When Ru2BeSi (Fm-3m) is calculated with r2SCAN meta-GGA, the incompressibility is 269 GPa.

When LaGeBO5 (P3_1) is calculated with TASK, the theoretical energy gap is 5.94 eV.

We ran r2SCAN meta-GGA on the Lu3Ni2Ga4(1 0 2) surface (Pnma) (non-spin-polarized) and found that its surface energy γ is 1.35 J m⁻².

We ran DFT (PBEsol) on Sc3Mg4Al (Immm) and found that its γ (most stable face and termination) is 0.73 J m⁻² and its work function of the most stable termination of the lowest-energy surface is 3.85 eV.